First-principles data

According to r²SCAN, SnIrTi (111) (F-43m, No. 216) has an adsorption energy of F by r2SCAN of -2.345 eV.
At the r²SCAN level, SnCu<sub>4</sub>Mg (F-43m, No. 216) (remark: −1.58 eV and −1.37 eV on other faces) shows an adsorption energy of F by r2SCAN of -0.965 eV.